Simulation summary

PBEsol gives ScRh2Si (I4/mmm) (remark: without LO-TO splitting) a highest optical phonon frequency at Γ of 323 1/cm.

PET-OMat-S (machine-learned potential) predicts that Ag$_2$SnTe$_3$ (Cmc2$_1$) (remark: without LO-TO splitting) has a highest optical phonon frequency at Γ of 176 1/cm.

MACE-MPA-0 (machine-learned potential) gives Ag$_2$SiSeTe$_2$ (Cmc2$_1$) (remark: without LO-TO splitting) a highest optical phonon frequency at Γ of 326 1/cm.

PBEsol predicts that TaW$_4$Mo$_4$ (I4/mmm) (remark: without LO-TO splitting) has a highest optical phonon frequency at Γ of 276 1/cm.

PET-MAD-S 1.6 (machine-learned potential) predicts that ScAl$_2$Si (I-4m2) (remark: without LO-TO splitting) has a highest optical phonon frequency at Γ of 366 1/cm.

MEAM (force field) predicts that Nb$_2$Fe (I4/mmm) (remark: without LO-TO splitting) has a highest optical phonon frequency at Γ of 232 1/cm.

PBEsol predicts that Mg$_2$Pt$_3$Al (Cmmm) (remark: without LO-TO splitting) has a highest optical phonon frequency at Γ of 360 1/cm.

PET-MAD-S 1.6 (machine-learned potential) gives Mg$_3$Zr$_4$ (I4/mmm) (remark: without LO-TO splitting) a highest optical phonon frequency at Γ of 235 1/cm.

EAM (force field) predicts that Au$_3$Ag$_2$ (P4/m) (remark: without LO-TO splitting) has a highest optical phonon frequency at Γ of 160 1/cm.

PET-OMat-S (machine-learned potential) predicts that CaRuB (P4/nmm) (remark: without LO-TO splitting) has a highest optical phonon frequency at Γ of 559 1/cm.

EAM (force field) gives PtPd$_5$ (P-6m2) (remark: without LO-TO splitting) a highest optical phonon frequency at Γ of 200 1/cm.

PET-OMat-S (machine-learned potential) predicts that HfIrCoAl (F-43m) (remark: without LO-TO splitting) has a highest optical phonon frequency at Γ of 271 1/cm.

PBEsol predicts that Pb$_2$HgS$_3$ (C2/m) (remark: without LO-TO splitting) has a highest optical phonon frequency at Γ of 279 1/cm.

MACE-MPA-0 (machine-learned potential) predicts that Au$_3$Ag$_2$Zn$_2$ (C2/m) (remark: without LO-TO splitting) has a highest optical phonon frequency at Γ of 147 1/cm.

SevenNet-l3i5 (machine-learned potential) predicts that TaNiSi (P-62m) (remark: without LO-TO splitting) has a highest optical phonon frequency at Γ of 391 1/cm.

PBEsol gives TaTe$_2$Br$_2$ (C2/m) (remark: without LO-TO splitting) a highest optical phonon frequency at Γ of 217 1/cm.

PBEsol gives BaH$_2$TeO$_2$F$_4$ (Pmn2$_1$) (remark: without LO-TO splitting) a highest optical phonon frequency at Γ of 3269 1/cm.

PBEsol gives Sc3RhAu2 (P4/mmm) (remark: without LO-TO splitting) a highest optical phonon frequency at Γ of 256 1/cm.

PET-OMat-S (machine-learned potential) gives Y$_3$Ge$_2$Si$_2$ (C2/m) (remark: without LO-TO splitting) a highest optical phonon frequency at Γ of 373 1/cm.

PBEsol gives Y4InSe3 (I4/mmm) (remark: without LO-TO splitting) a highest optical phonon frequency at Γ of 213 1/cm.

PET-OMAD-S (machine-learned potential) gives Ag$_3$CuIn (Pnma) (remark: without LO-TO splitting) a highest optical phonon frequency at Γ of 194 1/cm.

rVV10 predicts that PdGeSe$_4$ (P2/m) (remark: without LO-TO splitting) has a highest optical phonon frequency at Γ of 232 1/cm.

PBEsol predicts that Y5RuAg4 (P4/mmm) (remark: without LO-TO splitting) has a highest optical phonon frequency at Γ of 200 1/cm.

PBEsol predicts that InTeS$_2$ (R-3m) (remark: without LO-TO splitting) has a highest optical phonon frequency at Γ of 323 1/cm.